First-principles data

At the DFT (PBEsol) level, CoFe₂ (space group P-3m1) (+3% equibiaxial strain in (0001), other strain components zero) (remark: without LO-TO splitting) shows a highest-frequency Γ mode without LO–TO splitting of 278 cm-1.
According to AM05, AuAgTi (space group I4mm) has a magnetic moment per atom of 0.1 μB per atom.
According to DFT (PBEsol), TiGeO4 (space group P-421m) (remark: without LO-TO splitting) has a highest-frequency Γ mode without LO–TO splitting of 800 cm-1.
At the DFT (PBEsol) level, MgTi5 (space group P-6m2) (at 5 GPa) (remark: without LO-TO splitting) shows a highest-frequency Γ mode without LO–TO splitting of 296 cm-1.
At the DFT (r2SCAN) level, GaNaCs₂Cl₆ (space group Fm-3m) shows an atomic volume of 28 Å³/atom.
At the hybrid DFT (HSE06) level, ordered Co₄Si₀.₅Ge₀.₅ (space group P4/m) shows a DOS near E_F (about ±0.4 eV) of 0.247 states/eV per atom, a DOS spin polarization near E_F of -1.02 %, a largest atomic spin magnetic moment of 1.838 μB and a ΔE_mix vs. I4/m Co₄Si and I4/m Co₄Ge of 0.295 meV/atom.
At the RPA@r2SCAN level, CoTi₂ (space group I4/mcm) shows an E_f of -0.2 eV atom⁻¹.
According to optB88-vdW, ordered GaTe₀.₅Se₀.₅ (space group R3m) (-1.5% (0001) biaxial strain) has a strain energy of 3.789 meV/atom and an avg. in-plane stress (+ = tension) of -1.324 GPa.
According to r2SCAN+rVV10, Ba2HfMnO6 (space group Fm-3m) (remark: not the ground state) has a largest atomic spin magnetic moment of 2.623 μB.
According to hybrid DFT (HSE06), Al2B3N5 (space group R3m) (-0.75% biaxial strain in the (0001) plane) has a theoretical band gap of 3.9 eV.
At the DFT (PBEsol) level, BaSrPCl (space group P3m1) shows a frequency of the lowest Γ-point optical mode (negative values denote imaginary frequencies) of 74.53 cm-1, a one-third of the trace of the high-frequency dielectric tensor of 5.134 and an orientationally averaged refractive index in the long-wavelength limit of 2.266.
According to DFT (r2SCAN), Zr2VN3 (space group Amm2) (on the lattice of Nb2VN3) has an intrinsic resistivity at 300 K of 44 μΩ-cm.
At the RS-DDH+SOC level, Mg3HgTe4 (space group P-43m) (at 6 GPa) shows a theoretical band gap of 2.1 eV.
According to DFT (PBEsol), ScCuSiTe₄ (space group I-4) has a second-order elastic constant C44 of 12.39 GPa.
Experimentally, Bi2O3 (α, monoclinic, P21/c) at ambient pressure has a band gap of 2.8 eV. At the SCAN+rVV10 level, α-Bi2O3 (space group P21/c) (at 15 GPa) shows a theoretical band gap of 2.2 eV.
At the DFT (PBEsol) level, ordered Sc₀.₅Al₀.₅N (space group R3m) (pressure: 4 GPa) (remark: doubtful: the result may have an error that comes from the set-up or the analysis) shows an electron band mass of 1.76 m0.